DFT results

- clean Cu(111), reaction [C4H9S]* + Si(OH)(OtBu)3 → OH* + [C4H9S]Si(OtBu)3 (Si(OH)(OtBu)3 = tris(tert-butoxy)(hydroxy)silane) at a full inhibitor layer of butanethiol (bound by BuSH → C4H9S* + ½ H2; 6.1 per nm²), less one molecule per cell,, 1.48 nm² supercell, gas pressure 10 Pa: transition-state theory on r2SCAN+rVV10 (remark: not checked against measurements; a surface atom is drawn up, over an unknown barrier; an inhibitor lifts off the surface, over an unknown barrier; from a constrained structure, not a true saddle; the final products' energy is unknown; with estimated vibrations) log10 of the net rate per site in s⁻¹, ignoring competing reactions (150 °C) -42.3, log10 of the net rate per site in s⁻¹, ignoring competing reactions (250 °C) -34.6, log10 of the net rate per site in s⁻¹, ignoring competing reactions (350 °C) -29.3
- clean TiN(100) surface, reaction [C3H7O]* + MoCl5 → Cl* + [C3H7O]MoCl4 at a full inhibitor layer of isopropanol (bound by iPrOH → C3H7O* + ½ H2; 5.0 per nm²), 1.78 nm² supercell, gas pressure 10 Pa: transition-state theory on optB88-vdW//r2SCAN+rVV10 (remark: not checked against measurements; each molecule is taken to wait as the bound ion; from a constrained structure, not a true saddle; the adsorbed precursor is ionized, so this holds only at about one per cell; the final products' energy is unknown; with estimated vibrations) log10 of the net rate per site in s⁻¹, ignoring competing reactions (250 °C) -18.0, log10 of the net rate per site in s⁻¹, ignoring competing reactions (400 °C) -11.6, log10 of the net rate per site in s⁻¹, ignoring competing reactions (550 °C) -9.0
- clean W(110), reaction [C4H9S]* + ZrCl4 → Cl* + [C4H9S]ZrCl3 at a full inhibitor layer of butanethiol (bound by BuSH → C4H9S* + ½ H2; 6.1 per nm²), 1.48 nm² supercell, gas pressure 10 Pa: transition-state theory on optB88-vdW//r2SCAN+rVV10 (remark: not checked against measurements; from a constrained structure, not a true saddle; the final products' energy is unknown; the top may be a constrained point on the way into the layer; with estimated vibrations) log10 of the net rate per site in s⁻¹, ignoring competing reactions (150 °C) -44.1, log10 of the net rate per site in s⁻¹, ignoring competing reactions (250 °C) -35.7, log10 of the net rate per site in s⁻¹, ignoring competing reactions (350 °C) -30.0
- bare amorphous HfO₂ surface, reaction Hf(NMe2)4 → Hf(NMe2)3* + NMe2* (Hf(NMe2)4 = tetrakis(dimethylamido)hafnium) at a full inhibitor layer of butanethiol (bound by BuSH → C4H9S* + H*; 0.8 per nm²), 1.19 nm² supercell, gas pressure 10 Pa: transition-state theory on r2SCAN+rVV10 (remark: not checked against measurements; an unconfirmed saddle; one patch of a glass that a learned potential made; the product can fall back, so it assumes a further step that takes 1 s; with estimated vibrations) log10 of the net rate per site in s⁻¹, ignoring competing reactions (150 °C) -10.7, log10 of the net rate per site in s⁻¹, ignoring competing reactions (250 °C) -8.6, log10 of the net rate per site in s⁻¹, ignoring competing reactions (350 °C) -7.1